Computed values

1. non-crystalline SiO2 bearing 4.1 fluorine atoms per nm², etch step (*O)2SiF2 + ClF3(g) → (*O)SiF3 + *OClF2 (ClF3 breaking the Si-O back bond), at the Si atom initially bonded to two F (1.56, 1.58 Å) and two O (1.60, 1.61 Å), 1.61 Å bond cleaved, 1.45 nm² surface cell: r2SCAN+rVV10 (remark: one patch of a glass that a learned potential made; one site of one small amorphous model; the surface is metastable, as it has a lower form) Si-F distance at the transition state (a bond that the reaction forms) 1.72 Å, O-Cl distance at the transition state (a bond that the reaction forms) 2.20 Å, scissile F–Cl bond length in the transition structure 2.09 angstrom, scissile Si–O bond length in the transition structure 1.85 angstrom